First-principles data

Q: What does DFT (r2SCAN) give for trigonal As1 Ba1 Li2 Mg1 O8 P1 [P3] (remark: doubtful: it includes the strain energy of another functional's geometry)?
A: The energy of mixing from Li2BaMgP2O8 and Li2BaMgAs2O8 in the P-3 structure is 5.772 meV/atom.